DFT results

Within PBE, ordered In₀.₁₂₅Ga₀.₅Al₀.₃₇₅Sb₀.₅As₀.₅ (No. 6) (remark: doubtful: it includes the strain energy of another functional's geometry) is found to have an energy of mixing from InGa4Al3As8 and InGa4Al3Sb8 in the Pm structure of 29.18 meV/atom.